the gas-phase reaction Mg(OEt)2 → Mg(OEt) + OEt | PBE0-D3(BJ) (remark: not checked against measurements) | bond dissociation enthalpy at 298 K: 361.2 kJ mol⁻¹ | reaction entropy at 298 K and 1 bar: 168 J/(mol K)
zinc blende GaN doped with 25% La on the cation sites, fully relaxed, single Ga36La12N48 SQS | r2SCAN+rVV10 (remark: not checked against measurements; sensitive to the k-mesh or electronic state) | E − Ewz: 72.9 meV per formula unit
amorphous indium gallium zinc oxide with an atomic ratio of In:Ga:Zn = 3:1:1, O atom (bonded to 2 In and 1 Ga; 2.90 Å from the defect) at an O vacancy (charge 0; the missing O was bonded to 3 In and 1 Ga; nearest metals Ga at 1.6 Å, In at 1.8 Å, In at 2.4 Å, In at 2.7 Å and In at 3.4 Å) | HSE06 on r2SCAN geometries (remark: such values missed their lab check; a learned potential made the glass) | ¹⁷O NMR quadrupolar coupling parameter C_Q: 5.96 MHz
bare Si(100), with buckled dimers (p(2×2)), one impact of a neutral 25 eV Ar atom, incident along the normal, aimed at a point 0.1 Å from the highest Si atom, on a line that passes 0.10 Å from Si at the top and 1.82 Å from Si 1.4 Å below the top, slab at 0 K, at the moment of the greatest force on the projectile | PBEsol on r2SCAN geometries (remark: not checked against measurements; one trajectory, not a mean) | potential energy V (zero for the slab at rest with the projectile far away): 9.28 eV